| Formula | Space group | Case | Theory | Remark | Result |
|---|---|---|---|---|---|
| C | Fd-3m | Os on C's site, net spin 1 μB at charge +1 and 0 μB at charge 0 | r2SCAN meta-GGA | one charge would lose its carrier to a band; such energies were too low in their lab check | vertical emission energy if radiative (electron capture at charge +1) 4.33 eV |
| RuCp2 adsorbed on fluorinated β-Ga2O3(010), with 2.9 terminal F and 8.7 bridging F per nm² | - | coverage 0.73 per nm², intact | ωB97M-V//r2SCAN+rVV10 | not checked against measurements; the surface is metastable, as it has a lower form; a bond of the surface opens | adsorption energy (negative if bound) -1.44 eV |
| Al(111) with 0.9 Cl per nm² on its terrace | - | etch step *AlCl + *Cl → AlCl2(g) (the Al is an adatom, and takes Cl from the terrace), 1.10 nm² cell | rev-vdW-DF2//r2SCAN+rVV10 | not checked against measurements; the open-shell product is less sure | reaction energy (to the separated products) 1.88 eV; desorption energy of the gaseous product 2.17 eV |
| gas-phase addition reaction of MoO2Br2 with HCl giving MoO(OH)Br2Cl | - | - | CCSD(T)//ωB97X-D3(BJ) | not checked against measurements; part of the path wasn't followed, so the barrier may be higher; its basis overbinds saddles with such heavy atoms, so the barrier is probably too low | activation enthalpy at 298 K (from separated reactants, singlet path) 68.3 kJ/mol |
| zinc-blende BP | F-43m | In on B's site, neutral, 1e20 defects/cm³ | r2SCAN + T-matrix and Boltzmann transport | this method missed its lab check | reduction of the lattice thermal conductivity at 300 K 71 %; added thermal resistivity at 300 K 5.3 m K/kW |
| the reaction Al(CH3CH(CH2)CH3)I* → AlI* + CH3CH(CH2)CH3* on Al-terminated Al3Ta(110) | - | - | harmonic transition-state theory on optB88-vdW//rev-vdW-DF2 | the same calculation in rev-vdW-DF2 missed its lab check on barriers | log10 of the forward rate constant in s⁻¹ (200 °C) 5.2; log10 of the forward rate constant in s⁻¹ (300 °C) 6.5; log10 of the forward rate constant in s⁻¹ (400 °C) 7.3 |
| NiSi | Pnma | Fe on Ni's site, rich limits set by the pure elements or spontaneous vacancies, ignoring other compounds | optB86b-vdW on r2SCAN geometries | not checked against measurements | solution energy (Ni-rich, Fe from bulk Fe) 0.02 eV; solution energy (Si-rich, Fe from bulk Fe) -0.96 eV |
| reaction Al(Me-amd)I* → Al(Me-amd)* + I* on Al-terminated θ-CuAl2(001) | - | Me-amd: N,N'-dimethylacetamidinate | rev-vdW-DF2 | - | Al-I distance in the transition state (breaking bond) 3.84 Å; magnitude of the transition state's imaginary frequency (rigid slab) 30 cm-1; net Bader charge on the adsorbate in the transition state -1.99 e; zero-point correction to the forward barrier -0.04 eV |
| N_Se–V_Se complex with both defects in the same Se plane of free-standing monolayer 2H-WSe2 | - | - | dielectric-dependent range-separated hybrid r2SCAN | such values missed their lab check | transition level above valence band (+1/0) 0.12 eV; transition level below conduction band (+1/0) 2.46 eV; transition level relative to the vacuum level (+1/0) -5.65 eV; transition level above valence band (0/-1) 1.02 eV; transition level below conduction band (0/-1) 1.56 eV; transition level relative to the vacuum level (0/-1) -4.75 eV |
| the reaction Ru(tmm)(CO)3* → Ru(CH2C(CH)CH2)(CO)3* + H* on Ru(10-11) | - | tmm: trimethylenemethane | rev-vdW-DF2 | this method puts whole depositions too far uphill | reaction energy (each species adsorbed separately) -0.74 eV |
| amorphous In-Ga-Zn oxide (In:Ga:Zn = 1:1:2) | - | O atom (bonded to 2 In and 1 Ga; 3.32 Å from the defect) at interstitial H (charge +1; as a hydroxyl; nearest metals Zn at 2.3 Å, Ga at 2.4 Å, Ga at 2.7 Å, Zn at 2.9 Å and Zn at 3.1 Å) | r2SCAN meta-GGA | such values missed their lab check; a learned potential made the glass; includes a lasting rearrangement of the glass | quadrupole coupling C_Q of ¹⁷O 4.99 MHz; field-gradient asymmetry η 0.23 |
| monoclinic HfO2(010) between Mo(110) electrodes with 5.6 more O per nm² | - | Hf atom (bonded to 6 O at 2.04 to 2.31 Å; 2.7 Å into the monoclinic HfO2(010) from the electrode's outer plane) in a stack | LAK ΔSCF on r2SCAN geometries | atoms' shifts narrowly missed their lab check; one small model of the interface; a final state screened by an electron from the metal, up to 1 eV under the poorly screened one; the shift's zero is unsure by a few tenths of an eV; the frozen core made Hf's shifts 21% too large in test molecules | core-level Hf 4f binding-energy shift (relative to the mean line 3 to 5.5 Å from the metal in the monoclinic HfO2(010)) -0.75 eV |
| reaction CH3CH* + O* → CH2CH* + OH* on the Cu(111) surface | - | - | harmonic transition-state theory on RPBE//rev-vdW-DF2 | - | log10 of the forward rate constant in s⁻¹ (200 °C, per site at unit coverages) 6.4; log10 of the forward rate constant in s⁻¹ (300 °C, per site at unit coverages) 7.5; log10 of the forward rate constant in s⁻¹ (400 °C, per site at unit coverages) 8.2; log10 of the backward rate constant in s⁻¹ (300 °C, per site at unit coverages) 4.7 |
| the gas-phase dissociation ZrCp(OH)3 → Zr(OH)3 + Cp | - | - | PBE0-D3(BJ)//ωB97X-D3(BJ) | not checked against measurements | bond dissociation energy at 0 K 3.86 eV |
| amorphous Nb2O5 | - | one Ar atom, at one cell's bottleneck, in a ring of 5 Nb and 5 O atoms, centred 1.91 Å from the nearest atom of the undisturbed glass, closest contact Ar to O 2.48 Å | r2SCAN on r2SCAN+rVV10 geometries | not checked against measurements; a learned potential made the glass; bonds of the glass change | barrier to permeation (highest point of the easiest path through the glass, relative to the free gas) 3.15 eV; barrier to diffusion (highest point of the easiest path through the glass, relative to the lowest site) 2.80 eV |
| Si(100)-(2×1), with one H on each dimer atom | - | C atom (in C5H13AlO; bonded to 3 H and Al; one of 2 alike) of reacted AlMe2(OiPr) (inserted into a surface Si-Si bond), coverage 0.85 per nm² | r2SCAN ΔSCF on r2SCAN+rVV10 geometries | its lab check passed, but had no case like this; other products may be lower | core-level C 1s binding energy (from the vacuum level of the adsorbate-free surface, calibrated to one measured line) 287.91 eV |
| aqueous [ZrCl(OH)2(H2O)3]⁺ | - | distorted octahedral, singlet | ωB97M-V/SMD//B3LYP-D4 with no outer waters | - | HOMO energy -10.741 eV; LUMO energy (may be a diffuse state) 0.392 eV; continuum solvation energy -426.3 kJ/mol; dipole moment (about the center of mass) 18.37 D |
| GaN (P63mc) with Be on 2.08% of the Ga sites (9.2×10²⁰ cm⁻³) | - | periodic array of neutral dopants, at the undoped r2SCAN lattice, no spin-orbit coupling | LAK on r2SCAN geometries | not checked against measurements | shift of the valence band edge on doping (aligned at the host's cores) 0.061 eV; spectral weight kept by the valence band edge 97 %; share of the valence band edge on Be 0.4 %; shift of the conduction band edge on doping (aligned at the host's cores) 0.064 eV; spectral weight kept by the conduction band edge 100 %; share of the conduction band edge on Be 0.3 % |
| bare α-Al2O3(0001) | - | F atom (in C2F3O2; bonded to C, and to Al of the surface) of reacted CF3COOH (split into C2F3O2 (on Al) and H (on O)), coverage 0.73 per nm² | r2SCAN ΔSCF on r2SCAN+rVV10 geometries | not checked against measurements; other products may be lower | core-level F 1s binding-energy shift (relative to F bonded to C in gaseous CF3COOH) -0.90 eV; initial-state part of the F 1s shift (relative to F bonded to C in gaseous CF3COOH) 0.66 eV; final-state (screening) part of the F 1s shift (relative to F bonded to C in gaseous CF3COOH) -1.56 eV |
| wurtzite AlN with 8.33% Ca on the cation sublattice and 8.33% O on the anion sublattice | - | stress-free, one quasi-random Al44Ca4N44O4 cell | DFT (PBEsol) | - | longitudinal sound speed along c at open circuit 10.03 km/s |
| amorphous oxide with a metal composition of In:Ga:Zn = 4:2:3 | - | Ga atom (with a share of the trapped electrons; neighbours O at 1.85, 1.85 and 1.87 Å; nearest metal In at 2.57 Å; 2.69 Å from the defect) at interstitial H (charge -1; as a hydroxyl; nearest metals Zn at 2.4 Å, Zn at 2.6 Å, Ga at 2.7 Å, In at 2.8 Å and In at 2.8 Å) | r2SCAN meta-GGA | a learned potential made the glass; metals trap two of the electrons, and in HSE06 such forms are almost never as stable as charge +1 | gain of s electrons in the atom's sphere (relative to the same atom without the defect) 0.08 |
| gas-phase addition reaction of MoO2Cl2 with SiH4 giving Mo(SiH3O)(OH)Cl2 | - | - | r2SCAN-D4//ωB97X-D3(BJ) | not checked against measurements | reaction enthalpy at 298 K -28.3 kJ/mol |
| interstitial S inside the layer in free-standing monolayer WS2 (2H) under 2% biaxial tension | - | - | HSE06 hybrid DFT | the same atoms are lower as another defect; not checked against measurements | formation energy when neutral (from α-S) 5.88 eV; formation energy when neutral (W-rich) 7.23 eV; formation energy when neutral (S-rich) 5.88 eV |
| gas-phase electron–YI2 collision process yielding the YI⁺ fragment ion, a neutral I atom and 2 free electrons | - | - | PBE0-D3(BJ)//ωB97X-D3(BJ) | not checked against measurements; includes a large, rough spin-orbit shift | thermochemical threshold energy at 0 K 10.00 eV |